First-principles data

r2SCAN run on V2W2Mo3 (space group C2/m) finished: C44 = 101 GPa, C55 = 109 GPa, C66 = 145 GPa, C15 = -10.9 GPa, C25 = -18.3 GPa, C35 = 31.8 GPa
r2SCAN run on α-Zn3(PO4)2 finished: C11 = 89.7 GPa, C12 = 41.0 GPa, C13 = 20.3 GPa, C22 = 100 GPa, C23 = 34.5 GPa, C33 = 32.4 GPa
r2SCAN run on ScC (space group Pnma) finished: C44 = 95.6 GPa, C55 = 101 GPa, C66 = 95.3 GPa
r2SCAN run on Sr2P4O12·6H2O (space group P-1) finished: C45 = 1.4 GPa, C46 = 2.1 GPa, C56 = -3.0 GPa
r2SCAN run on Tm2Pt (space group Pnma) finished: C44 = 28.4 GPa, C55 = 16.6 GPa, C66 = 37.1 GPa
r2SCAN run on LaCO (space group C2/m) finished: C11 = 168 GPa, C12 = 76.5 GPa, C13 = 75.6 GPa, C22 = 161 GPa, C23 = 53.2 GPa, C33 = 131 GPa
r2SCAN+rVV10 run on GaS (space group C2/m) finished: C46 = 13.8 GPa
r2SCAN run on Nb10Ge6N (space group P-31m) finished: C11 = 347 GPa, C12 = 150 GPa, C13 = 115 GPa, C33 = 331 GPa, C44 = 100 GPa, C15 = 9.9 GPa
r2SCAN+rVV10 run on BaPtAl (space group P4/nmm) finished: C11 = 76.2 GPa, C12 = 25.2 GPa, C13 = 18.1 GPa, C33 = 13.6 GPa, C44 = 16.4 GPa, C66 = 11.9 GPa
r2SCAN run on Nb2MnRh3 (space group Cmmm) finished: C44 = 105 GPa, C55 = 106 GPa, C66 = 121 GPa
r2SCAN run on LaPt2GeSi (space group P4/nmm) finished: C11 = 218 GPa, C12 = 84.8 GPa, C13 = 125 GPa, C33 = 202 GPa, C44 = 63.5 GPa, C66 = 25.4 GPa
r2SCAN+rVV10 run on Ba2HgO2Br2 (space group C2/m) finished: C44 = 20.1 GPa, C55 = 18.6 GPa, C66 = 12.4 GPa, C15 = -1.4 GPa, C25 = 3.8 GPa, C35 = -1.5 GPa